First-principles data

[r²SCAN] TiAgB in Cmcm, +1.2% biaxial strain in the (100) plane: largest B–ligand distance in the first coordination shell = 1.775 Å, strain perpendicular to the (100) plane = -1.205 %
[r²SCAN] BaBO3 in P1, under 3 GPa pressure: largest B–ligand distance in the first coordination shell = 1.428 Å, relative volume change = -8.180 %
[r²SCAN] BaSrMgB2S6 in Cm, (100)-plane biaxial strain: +1%: largest B–ligand distance in the first coordination shell = 1.834 Å, strain perpendicular to the (100) plane = -0.647 %
[r2SCAN+rVV10] AlB2N3 in Cm, (001)-plane biaxial strain: -1%: largest B–ligand distance in the first coordination shell = 1.481 Å, strain perpendicular to the (001) plane = 0.238 %